Simulation summary

At the LAK on r2SCAN geometries level, an O atom (bonded to 1 In and 2 Ga; 3.43 Å from the defect) at an O vacancy (charge 0; the missing O was bonded to 1 In and 2 Ga; nearest metals Ga at 1.7 Å, In at 2.0 Å, Ga at 2.1 Å, Ga at 3.0 Å and Zn at 3.3 Å) in amorphous InGaZnO4 cooled from the melt at 270 K/ps (remark: such values missed their lab check; a learned potential made the glass) shows a C_Q (e²qQ/h) of ¹⁷O of 4.33 MHz.